Crystal; Space group; System; Functional; Remark; Result
orthorhombic Rb2H2SeO2Cl4; Cmc2_1, no. 36; substitutional N impurity at the O site (3-fold site), 1 out of 8; r2SCAN+D3(BJ)-ATM; -; total magnetization of the cell 0.997 Bohr magnetons
ZrNiSi; Pnma; -; DFT-PBEsol; -; calculated energy band gap 0.00 eV
trigonal BaY2S3; P-3m1, no. 164; (10-10) surface plane, slab thickness = 3.4 Å; DFT-HSE06; -; average DOS within approximately ±0.2 eV of the Fermi level 0.662 states/eV per atom
In2Ga2STe3; R3m; (11-20) surface, 6.2 Å film; AM05; -; E_vac − E_CBM 4.12 eV
K2AgAuS2; Amm2; -; DFT-r2SCAN; -; "a 9.185 Å; lattice parameter b 4.369 Å; unit-cell parameter c 7.605 Å; ρ 4.866 g/cm³; average nearest-neighbour interatomic distance 2.717 Å; mean separation ⟨d⟩ between sulfur and its 3 closest neighbors 2.538 Å"
YTi2Ga2; I4/mmm; (100) surface, 6.0 Å film; HISS; doubtful: it includes the strain energy of another functional's geometry; surface formation energy 1.65 J m⁻²
triclinic MgHfZn11; P-1, no. 2; substitutional Li impurity at the Zn site (site 5 of 7), 1 out of 22; DFT-r2SCAN; -; average DOS within approximately ±0.4 eV of the Fermi level 0.231 states/eV per atom
rhombohedral Y3HfNi8; R3m, no. 160; neutral Y vacancy (next to 12 Ni and 4 Y), 36-site supercell, all Δμ = 0 relative to the elemental phases; DFT-PBEsol; -; energy of formation 0.19 eV
LiLa2FeO6; R-3; Bi substituting for Fe, 1 in 4; DFT-PBEsol; not the ground state; "total magnetization of the cell 9 Bohr magnetons; maximum spin magnetic moment on a single atom 2.234 Bohr magnetons"
orthorhombic ordered InP0.4As0.2Sb0.4; Imm2, no. 44; (1 0 0) surface plane, slab thickness = 4.4 Å; r2SCAN+SOC; doubtful: it includes the strain energy of another functional's geometry; surface formation energy 0.44 J m⁻²
trigonal Cs2LiIrBr6; P-3m1, no. 164; -; TASK; doubtful; electron band mass 1.82 m0
hexagonal Ti4ZnInN2; P-6m2, no. 187; neutral Zn-on-In antisite defect, 32-site supercell, all Δμ = 0 relative to the elemental phases; PET-OMat-S (machine-learned potential); -; energy of formation 0.04 eV
OsTlOCl4; -; substitutional N impurity at the O site in a sheet, 1 out of 4; MVS; -; average DOS within approximately ±0.4 eV of the Fermi level 0.452 states/eV per atom
cubic CrFeSi; F-43m, no. 216; substitutional In impurity at the Si site, 1 out of 16; vdW-DF-cx; -; calculated HOMO-LUMO gap 0.000 eV
orthorhombic MoSSe; Pmma, no. 51; -; DFT (LDA); -; calculated lowest direct band-gap energy E_dir 1.275 eV
orthorhombic CaAuZnGa2; Imm2, no. 44; neutral Ca-on-Ga antisite defect (4-fold site), 25-site supercell, all Δμ = 0 relative to the elemental phases; DFT-PBEsol; -; energy of formation 0.77 eV
tetragonal K2CaCdSb2; P-4m2, no. 115; substitutional Zn impurity at the Cd site, 1 out of 4; DFT-HSE06; -; "calculated widest DOS gap near the Fermi level E_F 1.275 eV; calculated HOMO-LUMO gap 1.275 eV"
monoclinic MgZnSn3O8; Cm, no. 8; neutral Sn vacancy (site 2 of 2), 26-atom supercell; r2SCAN+D3(BJ); -; "total magnetization of the cell 4 Bohr magnetons; maximum spin magnetic moment on a single atom 0.824 Bohr magnetons"
tetragonal Ti4MnCo5; P4/mmm, no. 123; (1 1 0) surface plane, slab thickness = 8.3 Å; DFT-r2SCAN; doubtful; "average DOS within approximately ±0.2 eV of the Fermi level 0.576 states/eV per atom; spin polarization around the Fermi energy -5.10 %; maximum spin magnetic moment on a single atom 3.772 Bohr magnetons"
tetragonal Ti4O5; I4/m, no. 87; -; v2-sregTM; -; average DOS within approximately ±0.4 eV of the Fermi level 0.488 states/eV per atom
tetragonal zinc silicate; I-42d, no. 122; substitutional Cr impurity at the Si site, 1 out of 4; DFT-PBEsol; -; substitutional energy 3.68 eV
orthorhombic ordered Cd0.2Hg0.8S0.2Se0.8; Imm2, no. 44; (0 1 0) surface plane, slab thickness = 8.6 Å; optB88-vdW; -; valence band maximum below the vacuum level 5.66 eV
orthorhombic Zr2CuSi4; Cmcm, no. 63; substitutional Hf impurity at the Zr site (10-fold site), 25% Hf-doped; DFT-PBEsol; -; average DOS within approximately ±0.4 eV of the Fermi level 0.274 states/eV per atom
trigonal Pd2TlSe3; P-3m1, no. 164; substitutional Cu impurity at the Pd site (6-fold site), 1 out of 12; N12; -; substitutional energy 1.18 eV
orthorhombic LiHTe; Pmc2_1, no. 26; substitutional P impurity at the Te site (site 2 of 2), 25% P-doped; DFT-PBEsol; -; "mean nearest-neighbor distance d_NN of the dopant site 1.443 Å; ΔV_atom/V_atom -16.94 %"
tetragonal MgMnSi; P4/nmm, no. 129; neutral Si vacancy, 24-site supercell, all Δμ = 0 relative to the elemental phases; DFT-r2SCAN; doubtful; energy of formation 2.07 eV
trigonal CdHfN2; P3m1, no. 156; -; DFT-PBEsol; -; calculated energy band gap 1.17 eV
monoclinic Zr2WTiTe8; C2/m, no. 12; -; PET-OMat-S (machine-learned potential); doubtful: it includes the strain energy of another functional's geometry; formation energy per atom -0.57 eV/atom
tetragonal lithium oxide; P4_2/mnm, no. 136; (0 0 1) surface plane, slab thickness = 4.6 Å; GW (G0W0 from PBEsol); -; calculated lowest direct band-gap energy E_dir 5.325 eV
orthorhombic ordered K0.5Li0.5CuCl2; I222, no. 23; (0 0 1) surface plane, slab thickness = 4.0 Å; mBEEF; doubtful: the result may owe much to the strain of another method's geometry; valence band maximum below the vacuum level 5.65 eV
tetragonal BaGa3Al; I4mm, no. 107; (1 0 0) surface plane, slab thickness = 9.1 Å; DFT-r2SCAN; -; work function 3.52 eV
orthorhombic Sr2CaP4; Fdd2, no. 43; (0 1 0) surface plane, slab thickness = 4.3 Å; DFT-HSE06; -; valence band maximum below the vacuum level 3.50 eV